First-principles data

Task: estimate the GGA-PBEsol result for the Zr₄CoPt (100) surface (No. 97) (6.5 Å film).
Answer: density of states within about 0.2 eV of the Fermi level 1.176 states/eV per atom

Q: What does HSE06 hybrid DFT give for a slab model of the (101) surface of TaAl₆ (about 8 Å thick ({771} on the underlying cubic axes), with In for the outermost Al)?
A: The density of states within about 0.2 eV of the Fermi level is 0.457 states/eV per atom.

Q: What does GGA-PBEsol give for the Au₆AgSn₈ (112̄0) surface (No. 148) (8.1 Å film) (remark: doubtful)?
A: The density of states within about 0.2 eV of the Fermi level is 0.420 states/eV per atom.

Task: estimate the r2SCAN meta-GGA result for CeNi₂Si₂ (No. 139).
Answer: density of states within about 0.2 eV of the Fermi level 1.008 states/eV per atom

Q: What does GGA-PBEsol give for the TmHg (110) surface (No. 221) (10.4 Å film)?
A: The density of states within about 0.2 eV of the Fermi level is 4.775 states/eV per atom, the spin polarisation near the Fermi level is -85.88 % and the largest spin moment on one atom is 1.290 μB.

Q: What does GGA-PBEsol give for the ZrTi₂Ru₃ (110) surface (No. 123) (4.4 Å film)?
A: The density of states within about 0.2 eV of the Fermi level is 0.816 states/eV per atom.

Task: estimate the GGA-PBEsol result for the LaRhPF (100) surface (No. 129) (9.7 Å film).
Answer: density of states within about 0.2 eV of the Fermi level 0.315 states/eV per atom

Task: estimate the HSE12 result for the NbW₈ (100) surface (No. 139) (9.5 Å film).
Answer: density of states within about 0.2 eV of the Fermi level 0.382 states/eV per atom

Q: What does HSE06 hybrid DFT give for the ScNi₂Al₂ (100) surface (No. 129) (7.6 Å film)?
A: The density of states within about 0.2 eV of the Fermi level is 0.354 states/eV per atom.

Q: What does r2SCAN+D3(BJ) give for the Ti₂Cu₃Al (101̄0) surface (No. 194) (8.5 Å film)?
A: The density of states within about 0.2 eV of the Fermi level is 0.621 states/eV per atom, the spin polarisation near the Fermi level is 14.95 % and the largest spin moment on one atom is 1.224 μB.

Task: estimate the r2SCAN meta-GGA result for Ti₃NbC₂N₂ (No. 160).
Answer: density of states within about 0.2 eV of the Fermi level 0.359 states/eV per atom

Q: What does HSE06 hybrid DFT give for the MoPd₃ (112̄0) surface (No. 166) (6.9 Å film)?
A: The density of states within about 0.2 eV of the Fermi level is 0.683 states/eV per atom.

Task: estimate the HSE06 hybrid DFT result for the Ta₂Al (001) surface (No. 141) (6.5 Å film).
Answer: density of states within about 0.2 eV of the Fermi level 0.553 states/eV per atom

Q: What does HISS give for the (11-20) surface of Ba2PtGa (R3m) (4.5 Å film)?
A: The density of states within about 0.2 eV of the Fermi level is 0.572 states/eV per atom.

Task: estimate the HSE06 hybrid DFT result for the (11-20) surface of CoNi2Cu (R-3m) (6.2 Å film) (remark: doubtful: the run may have ended in a false, metastable or unconverged electronic or spin state).
Answer: density of states within about 0.2 eV of the Fermi level 0.214 states/eV per atom, spin polarisation near the Fermi level 8.64 % and largest spin moment on one atom 2.279 μB

Task: estimate the r2SCAN meta-GGA result for the CaY₃ (101̄1) surface (No. 194) (8.5 Å film).
Answer: density of states within about 0.2 eV of the Fermi level 2.090 states/eV per atom